First-principles data

Calculations on a Cl atom (bonded to Si) of intact adsorbed SiCl2 on adsorbate-free Rh (111) facet (adsorbed at a surface density of 1.01 × 10¹⁴ per cm²) with PBEsol ΔSCF on r2SCAN+rVV10 geometries (remark: its lab check passed, but had no case like this; at best metastable, as a reacted form is lower) yield a core-level Cl 2p3/2 binding energy (from the Fermi level, calibrated to one measured line) of 198.80 eV.

With rev-vdW-DF2, we obtain for SiI adsorbed on the (10-12) facet of NbSi2 with Si as the terminating layer (remark: this method missed its lab check; a pose with a barely broken bond is lower; some starts fell apart, so it may be short-lived) a formation energy (against SiH4(g), HI(g) and H2(g)) of -1.77 eV.

Calculations on a Nb-on-Si substitution (Nb_Si) in beta-trisilicon tetranitride (q = +1, defect density 1×10²⁰ cm⁻³, without phonon-carrier scattering) with r2SCAN + T-matrix and Boltzmann transport (remark: this method missed its lab check on dopants that give free carriers; the defect's scattering is probably a little low; this method makes the pure crystal's conductivity far too high) yield a mean phonon-defect scattering rate from the force-constant change alone (2 THz) of 0.82 ns⁻¹, a mean phonon-defect scattering rate from the force-constant change alone (3 THz) of 9.8 ns⁻¹, a mean phonon-defect scattering rate from the force-constant change alone (4 THz) of 15 ns⁻¹, a mean phonon-defect scattering rate from the force-constant change alone (6 THz) of 95 ns⁻¹, a mean phonon-defect scattering rate from the force-constant change alone (8 THz) of 100 ns⁻¹ and a mean phonon-defect scattering rate from the force-constant change alone (12 THz) of 79 ns⁻¹.

Calculations on vacancy-compensated Sc-doped Pca2₁ ZrO2, Sc on 6.25% of cation sites and vacancies on 1.56% of O sites (Zr30Sc2O63 SQS (one configuration), (001) film strained biaxially by -1%, collective polarization reversal, o-t-o path) with r2SCAN+rVV10 (remark: not checked against measurements) yield a switching barrier of 31.3 meV per formula unit, an energy of the reversed state relative to the start, with the dopants left in place of 4.5 meV per formula unit and a spontaneous polarization (half the charge switched along c) of 52.7 μC/cm².

Calculations on (CH3)_N in free-standing monolayer h-BN with r2SCAN+rVV10 + spin-orbit coupling (remark: the same atoms are lower as another defect; one charge is never the lowest in HSE06 (negative U); the conduction band edge is a weakly bound state; such values missed their lab check) yield a transition level below conduction band (+1/0) of 6.31 eV and a transition level below conduction band (0/-1) of -0.66 eV.

With one-shot HSE06 on r2SCAN+rVV10 orbitals and geometries, we obtain for a slab model of the monoclinic Hf0.5Zr0.5O2 (010) surface (P21/c, free-standing, 6 cation layers) (alternating Hf and Zr planes, 2 H2O adsorbed per 27 Å² cell on each surface) (remark: this method missed its lab check; sensitive to the arrangement of H; the k-mesh can miss a band edge) an ionisation energy (from the bulk band edge, mean of both faces) of 6.74 eV.

With HSE06-D3(BJ)//r2SCAN+rVV10, we obtain for RuO4 adsorbed on a full inhibitor layer of pivalic acid (bound by tBuCOOH + OH* → C5H9O2* + H2O; 2.8 per nm²) on amorphous SiO2 with 4.1 OH/nm² (1.45 nm² supercell) (remark: not checked against measurements; one patch of a glass that a learned potential made; the slab has a lower form) a molecular adsorption energy (negative if bound) of -0.59 eV.

With B2GP-PLYP-D3(BJ)//ωB97X-D3(BJ), we obtain for the formation of the SnCl2(OAc)⁺/Cl⁻ ion pair in electron collisions with free SnCl3(OAc) molecules (remark: not checked against measurements) a thermochemical threshold energy at 0 K of 7.59 eV.

Calculations on SiMe3(OMe) adsorbed on bare TiN(100) (associative (non-dissociative) adsorption at 0.86 nm⁻²) with r2SCAN+rVV10 yield a shortest bond from adsorbate O to surface Ti of 2.38 Å, a largest change in Si-O bond length on adsorption of 0.036 Å, a largest change in C-O bond length on adsorption of 0.022 Å and a largest change in Si-C bond length on adsorption of 0.012 Å.

With ωB97M-V//r2SCAN+rVV10 with a CCSD(T) cluster correction, we obtain for the reaction GeH2(g) + H* → GeH3* (insertion in a surface bond) at a surface Ge atom on Ge(001)-(2×1)-H surface (2.56 nm² surface cell) (remark: not checked against measurements) an adsorption energy before reaction (negative if bound) of -0.87 eV and a reaction energy (from the separated reactants to the product) of -2.25 eV.

With HSE06//r2SCAN+rVV10, we obtain for HBr-adsorbed InP(110) (surface density 2.0 HBr nm⁻², no preadsorbed species) (1.47 nm² surface cell) (remark: r2SCAN+rVV10 missed its lab check on level shifts) a shift of the vacuum level from the unmodified surface (against the potential deep in the slab) of 0.75 eV.

With r2SCAN meta-GGA, we obtain for a Zn atom (bonded to 4 O; 2.48 Å from the defect) at interstitial H (charge -1; as a hydroxyl; nearest metals Ga at 2.4 Å, Zn at 2.5 Å, Zn at 2.5 Å, Zn at 2.9 Å and Ga at 3.1 Å) in low-density a-InGaZnO4 model with ρ = 5.53 g·cm⁻³ (remark: not checked against measurements; a learned potential made the glass; it may ionize in a larger cell; metals trap two of the electrons, and in HSE06 such forms are almost never as stable as charge +1; includes a lasting rearrangement of the glass; without the cell's charged background, about 0.2 eV higher per unit of positive charge; with the core hole its sign may differ) an initial-state Zn 1s binding-energy shift (relative to its element's mean in the defect-free film) of 0.32 eV and an initial-state Zn 1s binding-energy shift (relative to the same atom without the defect) of -0.08 eV.